Calculated properties

When MgRu₅Ga₆ (space group Immm, orthorhombic) is calculated with r²SCAN, the field gradient Vzz (Mg) is 1.24 ×10²¹ V/m², the field gradient's asymmetry (Mg) is 0.72, the quadrupole coupling size (Mg) is 5.96 MHz and the highest NQR line (Mg) is 1.65 MHz.